| Compound | Case | Method | Remark | Lower limit of log10 of the uptake rate on TiN(100) over that on SiO2 (250 °C) | Lower limit of log10 of the uptake rate on TiN(100) over that on SiO2 (400 °C) | Lower limit of log10 of the uptake rate on TiN(100) over that on SiO2 (550 °C) | Upper limit of log10 of the uptake rate on TiN(100) over that on SiO2 (250 °C) | Upper limit of log10 of the uptake rate on TiN(100) over that on SiO2 (400 °C) | Upper limit of log10 of the uptake rate on TiN(100) over that on SiO2 (550 °C) |
|---|---|---|---|---|---|---|---|---|---|
| uncovered TiN(100) compared with amorphous SiO₂ having an OH density of 4.1 nm⁻² | initial uptake of MoCl5 after the inhibitor butanal (100 Pa; a full layer wherever it stays), precursor partial pressure 10 Pa | transition-state theory on r2SCAN+rVV10 (no better than guessing on published processes) | this method missed its lab check on sticking probabilities; first steps on ideal surfaces, not a film's selectivity; one patch of a glass that a learned potential made; the limits are for a further step that takes 1 s or no time; the slab has a lower form; this approach missed its lab check on selectivity; uptake on SiO2 may be too low; uptake on TiN(100) is rough | -6.1 | -4.8 | -4.0 | 1.0 | 1.7 | 1.6 |